Calculated properties

| formula | system | method | remark | IR intensity per cell with the field normal to the surface [km/mol] |
|---|---|---|---|---|
| α-cristobalite SiO2(101) with 4.9 single silanols per nm² | band of the twist of CH2 bonded to C and Ru (mixed with the rock of CH2 bonded to C and Ru; 2 modes per cell) at the reacting site after the step O-H* + Ru(EtCp)(dmpd) → O-Ru(dmpd)* + EtCpH (dmpd = 2,4-dimethylpentadienyl), 1.6 nm² cell | rev-vdW-DF2 | not checked against measurements; the product may have lower forms | 2.6 |